Formula & System & Method & Remark & log10 k (k in s⁻¹) at 25 °C, starting from the adsorbed state & log10 k (k in s⁻¹) at 250 °C, starting from the adsorbed state & log10 k (k in s⁻¹) at 600 °C, starting from the adsorbed state \\
\hline
amorphous SiO2 surface bearing 4.1 OH per square nanometre & etch step (*O)3Si(OH) + HF(g) + HF(g) → (*O)3SiF + HF(g) + H2O(g) (HF replacing OH, with a second HF as the proton's relay), Si site with initial Si–O bond lengths of 1.60, 1.63, 1.64 and 1.64 Å, cell area 1.45 nm² & transition-state theory on RPBE//r²SCAN+rVV10 & r2SCAN+rVV10 missed its lab check on barriers; one patch of a glass that a learned potential made; one site of one small amorphous model; the products lie above the transition state; the surface is metastable, as it has a lower form & -4.1 & 2.4 & 5.8 \\